Calculated properties

LDA predicts that polar Pca2₁ HfO2 containing Gd on 6.25% of cation sites together with compensating O-site vacancies on 1.56% of O sites (0% biaxially strained (001) film, disorder represented by a single Hf30Gd2O63 SQS, concerted polarization flip via Pbcm as the oxygens pass between cations from one side of their plane to the other) (remark: not checked against measurements) has a switching barrier of 160.4 meV per formula unit, an energy of the reversed state relative to the start, with the dopants left in place of 3.2 meV per formula unit and a spontaneous polarization (half the charge switched along c) of 66.8 μC/cm².

harmonic transition-state theory on optB88-vdW//rev-vdW-DF2 predicts that the step N2H4* → NH2NH* + H* on hfac-precovered Ir(211) (1.6 hfac/nm²) (1.82 nm² cell, hfac: hexafluoroacetylacetonate) (remark: the same calculation in rev-vdW-DF2 missed its lab check on clean surfaces' barriers; any barrier to entering the layer is left out) has a log10 of the reaction probability per collision from the gas (300 °C, if the layer doesn't block it) of 0.0.

HSE06 gives a Ga dangling bond with three N back-bonds plus an added Br atom near the interface between Si3N4 and the polar faces of GaN (in the GaN, 0.6 Å away from interface 1 with Si3N4, gallium face (0001)) (remark: one site in one model; the passivant also bonds to other atoms; this method missed its lab check) an isotropic N-14 hyperfine coupling of the atom with the most spin (charge state +1) of 31.0 MHz.

HSE06-D3(BJ)//r²SCAN+rVV10 with a CCSD(T) cluster correction predicts that the reaction SnCl2(g) + H* → SnHCl2* (insertion in a surface bond) at a surface Sn atom next to Ge on H-covered Ge(001)-2×1 (2.56 nm² cell) (remark: not checked against measurements) has an activation barrier (from the adsorbed state) of 1.32 eV, a transition-state energy (relative to the separated reactants) of 0.46 eV, a reverse barrier of 1.34 eV and an overall barrier (largest rise from any state to a later one) of 1.32 eV.

PBEsol on HSE06 geometries predicts that Sc on the Hf site complexed with Y on the Hf site in ordered Hf0.5Zr0.5O2 (Pc, No. 7) (polar orthorhombic phase, Hf and Zr in alternate (001) planes, charge -1, spin 1/2, about C1 symmetry, nucleus: Sc with 7 O at 2.05 to 2.32 Å, part of the defect, 2.05 Å from the atom with the most spin) (remark: transition-metal guests' couplings missed their lab check; this charge is never the stable one) has an isotropic ⁴⁵Sc hyperfine coupling a of -13.4 MHz and an axial ⁴⁵Sc hyperfine coupling b (A∥ = a + 2b) of 0.41 MHz.

PBEsol on r²SCAN geometries predicts that the recoil ejection of HF from the surface of HF-modified a-HfO2 (10.0 HF per nm² added to the bare surface) (recoil group: whole HF, direction: outward normal, surface attachment: 1 F-Hf bond, depth of group's F below highest atom: 1.84 Å, cell: 1.19 nm², temperature: 0 K) (remark: not checked against measurements; a learned potential made the glass) has a frozen-atom removal energy (to take neutral HF far away with every atom frozen) of 1.61 eV.

TASK on r²SCAN+rVV10 geometries gives a polar Pca2_1 HfO2(001) slab between the Ti faces of two TiN(111) electrodes shorted together (8 cation planes thick, rock-salt TiN strained to fit the film, abrupt single-domain model, polarization counted from cubic fluorite, with 1/2 O removed and 1/2 F added for each outermost cation at its top interface, polarized toward the top interface) (remark: the same calculation in HSE06 missed its lab check) an electron barrier (interface that the polarization points away from) of 1.47 eV, an electron barrier (interface that the polarization points toward) of 1.28 eV, a hole barrier (interface that the polarization points away from) of 4.36 eV and a hole barrier (interface that the polarization points toward) of 4.55 eV.

rev-vdW-DF2 gives the reaction Al(CH3CH(CH2)CH3)2(EtCp)* → Al(CH3CH(CH2)CH3)(EtCp)* + CH3CH(CH2)CH3* on Al/Ru-terminated RuAl(110) (remark: this method missed its lab check) an energy of the transition state relative to the gas-phase reactant of -3.29 eV.

HSE06 predicts that an Au substitutional complexed with a Li interstitial defect in silicon (Si) (charge 0, spin 1, about C3v symmetry, nucleus: Si with 3 Si at 2.35 to 2.36 Å, 1 Au at 2.45 Å and 1 Li at 2.70 Å, 2.45 Å from the atom with the most spin, mean of 3 alike) (remark: the ground state is unsure; the isotropic part lacks core polarization) has a principal ²⁹Si hyperfine value (smallest in size) of -40.9 MHz, a principal ²⁹Si hyperfine value (middle in size) of -41.3 MHz and a principal ²⁹Si hyperfine value (largest in size) of -85.1 MHz.

r²SCAN+rVV10//rev-vdW-DF2 gives the reaction HCHO* → HCO* + H* on Ru(0001) precovered with 5.9 CH3 per nm² (1.02 nm² cell) (remark: not checked against measurements; an adsorbed state may be short-lived) a reaction energy (each species adsorbed separately) of -0.53 eV.

optB88-vdW//rev-vdW-DF2 predicts that Mo((CH3)3CN)2(N(CH3)2)2 adsorbed on Mo(321) precovered with 16.2 B per nm² (cell cross-section 1.67 nm^2) (remark: the same calculation in rev-vdW-DF2 missed its lab check on clean surfaces; an adsorbed state may be short-lived; the clean surface was searched harder than the layer) has a change in adsorption energy from the clean surface (positive if weaker) of 0.45 eV.

HSE06 predicts that Ti on the La site in hexagonal lanthana (P-3m1, No. 164) (charge +2, spin 1/2, about Cs symmetry, nucleus: La with 7 O at 2.35 to 2.83 Å, 4.98 Å from the atom with the most spin, mean of 2 alike) has a net spin on the atom (in its Voronoi cell) of 0.000 electrons.

HISS gives the sulfur vacancy with an added hydrogen atom near the interface of amorphous SiO2 deposited on monolayer MoS2 (1.5 Å from interface 1 in monolayer MoS2) (remark: one site in one model; shallow levels aren't counted) a stable charge with the Fermi level at the VBM of monolayer MoS2 of 1 e and a stable charge with the Fermi level at the CBM of monolayer MoS2 of -1 e.

HSE06 (partly with r²SCAN force constants) + T-matrix and Boltzmann transport gives Sb on the Zn site in indium gallium zinc oxide (ZnInGaO4) (R3m, No. 160) (ordered cell, defect charge +2, 1 unpaired e⁻, free-carrier scattering omitted, nd = 1e20 cm⁻³, isotropic average) (remark: the same calculation in r2SCAN missed its lab check on dopants that give free carriers; the defect's scattering is probably a little low; leaves out scattering by the defect's spin or reorientation; the real, disordered material conducts heat much less well) a lattice thermal conductivity at 300 K (with only the defect's force-constant change) of 13.1 W/(m K).

r²SCAN on r²SCAN+rVV10 geometries predicts that a slab model of the orthorhombic Pca21 Hf0.5Zr0.5O2 (001) surface (free-standing, 6 cation layers) (polarization along c, alternating Hf and Zr planes, 1×2 surface cell, 2 × (OH⁻ on +P, H⁺ on −P), 2 Dy on Hf sites and 1 O vacancy per 53 Å² cell, dopants in the surface cation layer on the +P side) (remark: not checked against measurements; includes a lasting rearrangement of the host) has a solution energy (taking up bixbyite Dy2O3 and giving off monoclinic HfO2) of -0.262 eV per Dy.

HISS + one-dimensional multiphonon theory with HSE06 coupling predicts that Ga on the Al site complexed with an Al-site vacancy in aluminum nitride (AlN) (overall spin moment 2 μB when the defect charge is +1, 3 μB when it is 0) (remark: may be a broken-symmetry spin state; the carrier changes its orbital on the way; such values missed their lab check badly, and real capture can be far faster) has a direct multiphonon capture cross-section at 300 K (hole capture at charge 0) of 7.8e-17 cm².

DD-r²SCAN gives Sn on the Zr site in monoclinic zirconium dioxide (P21/c, No. 14) (overall spin moment 1 μB when the defect charge is +1, 0 μB when it is 0) (remark: such values missed their lab check) a vertical emission energy if radiative (electron capture at charge +1) of 4.02 eV.

LAK on r²SCAN geometries gives an O atom (bonded to 2 In and 2 Ga; 3.68 Å from the defect) at an O vacancy holding two H (charge +2; as one H on metal and a hydroxyl; the missing O was bonded to 2 In and 2 Ga; nearest metals Ga at 1.8 Å, In at 2.4 Å, Ga at 2.4 Å, In at 2.4 Å and Ga at 3.4 Å) in a-In-Ga-O (cation ratio In:Ga = 3:1) (remark: such values missed their lab check; a learned potential made the glass) a quadrupole coupling C_Q of ¹⁷O of 3.14 MHz.

r²SCAN molecular dynamics gives one impact of a neutral 5 eV O atom on bare TiN(100) (incident along the normal, aimed at a point 0.1 Å from the highest Ti atom, on a line that passes 0.10 Å from Ti 0.2 Å below the top and 0.10 Å from N 2.2 Å below the top, slab at 0 K) (remark: not checked against measurements; one trajectory, not a mean) a number of the slab's bonds left broken of 0.00.

CCSD(T)//ωB97X-D3(BJ) predicts that the EI fragmentation TiCl4(OH2) + e⁻ → [H2O]⁺ + TiCl4 + 2e⁻ (gas phase) (remark: not checked against measurements; some of this molecule's thresholds have a large triples correction) has a thermochemical threshold energy at 0 K of 12.85 eV.

a mean-field microkinetic model on RPBE//rev-vdW-DF2 (worse than guessing on published processes) predicts that thermal ALD of MoSi2 on Mo/Si-terminated tetragonal MoSi2(110) from Mo((CH3)3CN)2(N(CH3)2)2, then SiH4 (doses: 10 Pa for 2 s then 100 Pa for 10 s, with 5 s purges) (remark: this model missed its lab check; growth from the precursor alone may be false; the model has no sink for the precursor's carbon, so any that stays limits growth; saturation is unsure, as dense layers rebuild the surface; no growth of MoSi2; that may be false, as this functional puts deposition too far uphill) has a net Mo growth per cycle (100 °C) of 0.00 atoms/nm², a net Si growth per cycle (100 °C) of 0.00 atoms/nm², a net Mo growth per cycle (200 °C) of 0.00 atoms/nm², a net Si growth per cycle (200 °C) of 0.00 atoms/nm², a net Mo growth per cycle (300 °C) of 0.00 atoms/nm² and a net Si growth per cycle (300 °C) of 0.00 atoms/nm².

r2SCAN gives a Ga atom (bonded to 5 O and 1 H; to 5 O without the defect; 1.89 Å from the defect) at interstitial H (charge -1; as H on metal; nearest metals In at 1.8 Å, Ga at 1.9 Å, Zn at 2.5 Å, Zn at 3.2 Å and In at 3.3 Å) in amorphous In-Ga-Zn-O (In:Ga:Zn = 2:1:3) (remark: such values missed their lab check; a learned potential made the glass; usually not the lowest form at this charge; includes a lasting rearrangement of the glass) a quadrupole coupling C_Q of ⁷¹Ga of -19.9 MHz and a field-gradient asymmetry η of 0.72.

harmonic transition-state theory on optB88-vdW//rev-vdW-DF2 predicts that AlCl3* → AlCl2* + Cl* on Al/Ni-terminated NiAl(110) with 1.2 iPr-amd per nm² (1.64 nm² cell, iPr-amd: N,N'-diisopropylacetamidinate) (remark: the same calculation in rev-vdW-DF2 missed its lab check on clean surfaces' barriers; the barrier may be too high, as the path starts above the reactants' lowest state; may be too fast, as any rise to the separated fragments isn't counted) has a log10 of the forward rate constant in s⁻¹ (200 °C) of 8.3, a log10 of the forward rate constant in s⁻¹ (300 °C) of 9.1, a log10 of the forward rate constant in s⁻¹ (400 °C) of 9.6 and a log10 of the reaction probability per collision from the gas (300 °C, if the layer doesn't block it) of 0.0.

r2SCAN gives interstitial F at the 90° Shockley partial in germanium (Ge) (Fd-3m, No. 227) (Burgers vector 1/6⟨112⟩, line along ⟨110⟩, glide plane (111), core structure: glide set, with the single-period reconstruction, one defect per 16.1 Å of line) a distance from F to its nearest atom (at the core, charge -1) of 1.99 Å, a Löwdin charge of F (at the core, charge -1) of -0.55 e, a distance of its best site from the core's centre (charge -1) of 1.2 Å and an excess Voronoi volume of its best site in the clean core (charge -1) of 2.5 %.